{"compound": "GaCo4Nb", "space_group": "F-43m, cubic", "method": "r2SCAN", "colour CIELAB (L*)": 80, "colour CIELAB (a*)": 3, "colour CIELAB (b*)": 2, "colour CIELAB (C*)": 3}
{"compound": "GaRuNi6", "space_group": "Fmmm, orthorhombic", "method": "r2SCAN", "colour CIELAB (L*)": 85, "colour CIELAB (a*)": 1, "colour CIELAB (b*)": 2, "colour CIELAB (C*)": 2}
{"compound": "Pd3Ag2Se6", "space_group": "C2/m, monoclinic", "method": "r2SCAN", "colour CIELAB (L*)": 83, "colour CIELAB (a*)": -2, "colour CIELAB (b*)": 2, "colour CIELAB (C*)": 3}
{"compound": "Sn6V6Y", "space_group": "P6/mmm, hexagonal", "method": "r2SCAN", "colour CIELAB (L*)": 73, "colour CIELAB (a*)": 2, "colour CIELAB (b*)": 3, "colour CIELAB (C*)": 3}
{"compound": "lanthanum aluminum germanide (LaAlGe)", "space_group": "P6_3/mmc, hexagonal", "method": "r2SCAN", "colour CIELAB (L*)": 73, "colour CIELAB (a*)": 3, "colour CIELAB (b*)": 3, "colour CIELAB (C*)": 4}
{"compound": "Ni3BaGe2", "space_group": "C2/m, monoclinic", "method": "r2SCAN", "colour CIELAB (L*)": 75, "colour CIELAB (a*)": 1, "colour CIELAB (b*)": 8, "colour CIELAB (C*)": 8}
{"compound": "AlRu5Nb2Si2", "space_group": "P4/mbm, tetragonal", "method": "r2SCAN", "colour CIELAB (L*)": 76, "colour CIELAB (a*)": 2, "colour CIELAB (b*)": -2, "colour CIELAB (C*)": 3}
{"compound": "ordered Ba0.5Ca0.5CuAs", "space_group": "P-3m1, trigonal", "method": "r2SCAN", "colour CIELAB (L*)": 72, "colour CIELAB (a*)": 1, "colour CIELAB (b*)": 0.00, "colour CIELAB (C*)": 1}
{"compound": "RhMn3Sc2Si4", "space_group": "P-4m2, tetragonal", "method": "r2SCAN", "colour CIELAB (L*)": 76, "colour CIELAB (a*)": 2, "colour CIELAB (b*)": 1, "colour CIELAB (C*)": 3}
{"compound": "Ga2RhY5", "space_group": "Pbam, orthorhombic", "method": "r2SCAN", "colour CIELAB (L*)": 78, "colour CIELAB (a*)": -1, "colour CIELAB (b*)": 10, "colour CIELAB (C*)": 10}
{"compound": "GaPtDy", "space_group": "Pnma, orthorhombic", "method": "r2SCAN", "colour CIELAB (L*)": 75, "colour CIELAB (a*)": 3, "colour CIELAB (b*)": 8, "colour CIELAB (C*)": 8}
{"compound": "InCu2Nd", "space_group": "Fm-3m, cubic", "method": "r2SCAN", "colour CIELAB (L*)": 78, "colour CIELAB (a*)": -4, "colour CIELAB (b*)": 7, "colour CIELAB (C*)": 8}
{"compound": "ZrPt2Ag", "space_group": "I4/mmm", "method": "r2SCAN", "colour CIELAB (L*)": 79, "colour CIELAB (a*)": -2, "colour CIELAB (b*)": -1, "colour CIELAB (C*)": 2}
{"compound": "Mg3Sc2", "space_group": "R-3m, rhombohedral", "method": "r2SCAN", "colour CIELAB (L*)": 87, "colour CIELAB (a*)": 0.00, "colour CIELAB (b*)": 4, "colour CIELAB (C*)": 4}
{"compound": "Y2Pt3AgSi4", "space_group": "P-4m2", "method": "r2SCAN", "colour CIELAB (L*)": 70, "colour CIELAB (a*)": 8, "colour CIELAB (b*)": 2, "colour CIELAB (C*)": 8}
{"compound": "NbZr2Ge", "space_group": "P4/mmm, tetragonal", "method": "r2SCAN", "colour CIELAB (L*)": 78, "colour CIELAB (a*)": -1, "colour CIELAB (b*)": -1, "colour CIELAB (C*)": 1}
{"compound": "Ag2RhSr4", "space_group": "C2/m, monoclinic", "method": "r2SCAN", "colour CIELAB (L*)": 79, "colour CIELAB (a*)": 3, "colour CIELAB (b*)": 4, "colour CIELAB (C*)": 5}
{"compound": "Ga2InSr2", "space_group": "C2/m, monoclinic", "method": "r2SCAN", "colour CIELAB (L*)": 79, "colour CIELAB (a*)": 0.00, "colour CIELAB (b*)": -2, "colour CIELAB (C*)": 2}
{"compound": "Cu10ZrLa", "space_group": "Pmmm, orthorhombic", "method": "r2SCAN", "colour CIELAB (L*)": 79, "colour CIELAB (a*)": 3, "colour CIELAB (b*)": 5, "colour CIELAB (C*)": 6}
{"compound": "Ga4AuAg3La2", "space_group": "P-4m2, tetragonal", "method": "r2SCAN", "colour CIELAB (L*)": 80, "colour CIELAB (a*)": -1, "colour CIELAB (b*)": 11, "colour CIELAB (C*)": 11}
{"compound": "SnIn3Pt4Ba2", "space_group": "P-4m2, tetragonal", "method": "r2SCAN", "colour CIELAB (L*)": 83, "colour CIELAB (a*)": -4, "colour CIELAB (b*)": 18, "colour CIELAB (C*)": 18}
{"compound": "La4PS3", "space_group": "Pm-3m", "method": "r²SCAN+rVV10", "colour CIELAB (L*)": 44, "colour CIELAB (a*)": 3, "colour CIELAB (b*)": -14, "colour CIELAB (C*)": 14}
{"compound": "WTi3", "space_group": "Cmcm, orthorhombic", "method": "r2SCAN", "colour CIELAB (L*)": 75, "colour CIELAB (a*)": 4, "colour CIELAB (b*)": 2, "colour CIELAB (C*)": 4}
{"compound": "In4Ag3", "space_group": "P6/mmm, hexagonal", "method": "r2SCAN", "colour CIELAB (L*)": 93, "colour CIELAB (a*)": 1, "colour CIELAB (b*)": 0.00, "colour CIELAB (C*)": 1}